Calculated properties

| compound | symmetry | system | method | result |
|---|---|---|---|---|
| monoclinic Mo36N19 | No. 8 | v_N^0 center, nitrogen chemical potential at its upper limit | r2SCAN | defect formation energy 0.4 eV |
| triclinic UW7Sb16O48 | No. 1 | - | r²SCANh | density 6.80 g/cm³; energy above competing phases 12 meV/atom |